Simulation summary

Task: estimate the r2SCAN result for a neutral Al vacancy in CsAlF4 (P-62m) (Al-rich).
Answer: formation energy E_f 17.32 eV

Task: estimate the r2SCAN result for the neutral Pd vacancy (V_{Pd}) in monoclinic NiPd3Si4 (P21/m) (site 2e at 0.01 0.25 0.66, Pd-rich).
Answer: formation energy E_f 1.94 eV

Task: estimate the r2SCAN result for the neutral Ir vacancy (Vac_{Ir}) in tetragonal Sc2VIr5B2 (P4/mbm) (site 2c at 0 0.5 0.5, Ir-rich).
Answer: formation energy E_f 1.66 eV

Task: estimate the r2SCAN result for the neutral Mo vacancy (V_{Mo}) in cubic Ba2MgMoO6 (Fm-3m) (Mo-rich).
Answer: formation energy E_f 15.38 eV

Task: estimate the r²SCAN+rVV10 result for the neutral As vacancy (V_{As}) in luzonite-type In3GaAs4 (P-43m) (As-rich).
Answer: formation energy E_f 2.45 eV

Q: What does r2SCAN give for the neutral S vacancy (V_{S}) in stannite Cu2HgGeS4 (S-rich)?
A: The formation energy E_f is 1.64 eV.

Task: estimate the r2SCAN result for a neutral O vacancy in LiNb3O8 (P21/c) (site 4e at 0.15 0.07 0.45, O-rich).
Answer: formation energy E_f 5.55 eV

Task: estimate the r²SCAN+rVV10 result for a neutral F vacancy in C6O10N10F2 (P21/c) (F-rich).
Answer: formation energy E_f 3.75 eV

Task: estimate the r2SCAN result for the neutral Se vacancy (V_{Se}) in wurtzite zinc selenide (Se-rich).
Answer: formation energy E_f 3.96 eV

Q: What does r2SCAN give for the neutral Te vacancy (V_{Te}) in rhombohedral Sc6TeO12 (R-3) (Te-rich)?
A: The formation energy E_f is 11.14 eV.

Q: What does r²SCAN+rVV10 give for the neutral Pm vacancy (V_{Pm}) in rhombohedral Nd4PmTm3Se8 (R-3m) (Pm-rich)?
A: The formation energy E_f is 1.21 eV.

Q: What does r2SCAN give for a neutral P vacancy in BaHf(PO4)2 (C2/m) (P-rich)?
A: The formation energy E_f is 12.66 eV.

Task: estimate the r²SCAN+rVV10 result for the neutral Cl vacancy (V_{Cl}) in monoclinic NaNbCl6 (sodium hexachloroniobate) (P21/c) (site 4e at 0.11 0.75 0.0, Cl-rich).
Answer: formation energy E_f 2.44 eV

Task: estimate the r2SCAN result for the neutral Au vacancy (V_{Au}) in cubic CaAu5 (F-43m) (site 4c at 0.25 0.25 0.25, Au-rich).
Answer: formation energy E_f 0.42 eV

Q: What does r2SCAN give for the neutral Gd vacancy (V_{Gd}) in rhombohedral Gd6MoO12 (R-3) (Gd-rich)?
A: The formation energy E_f is 12.45 eV.

Q: What does r2SCAN give for a neutral N vacancy in Zn2AlO2N (Cmc21) (N-rich)?
A: The formation energy E_f is 3.56 eV.

Task: estimate the r2SCAN result for the neutral Ni vacancy (V_{Ni}) in tetragonal SrNi4Sn2 (I4/mcm) (Ni-rich).
Answer: formation energy E_f 0.46 eV

Task: estimate the r2SCAN result for the neutral Y vacancy (V_{Y}) in hexagonal Y2PtSi3 (P6/mmm) (site 1a at 0 0 0, Y-rich).
Answer: formation energy E_f 4.09 eV

Q: What does r2SCAN give for the neutral Cu vacancy (V_{Cu}) in B2 PdCu (Cu-rich)?
A: The formation energy E_f is 1.42 eV.

Q: What does r2SCAN give for the neutral Ga vacancy (V_{Ga}) in rhombohedral Zr5Ga2C3 (R-3m) (Ga-rich)?
A: The formation energy E_f is 2.43 eV.

Q: What does r2SCAN give for the neutral Zr vacancy (V_{Zr}) in hexagonal ZrAuGa (P63/mmc) (Zr-rich)?
A: The formation energy E_f is 1.88 eV.

Q: What does r2SCAN give for the neutral In vacancy (V_{In}) in rhombohedral InF3 (indium fluoride) (R-3c) (In-rich)?
A: The formation energy E_f is 14.30 eV.

Q: What does r2SCAN give for the neutral O vacancy (V_{O}) in triclinic Gd4Zr3O12 (P-1) (site 2i at 0.17 0.43 0.57, O-rich)?
A: The formation energy E_f is 6.59 eV.

Q: What does r2SCAN give for the neutral Ba vacancy (V_{Ba}) in tetragonal BaCuTeF (P4/nmm) (Ba-rich)?
A: The formation energy E_f is 4.78 eV.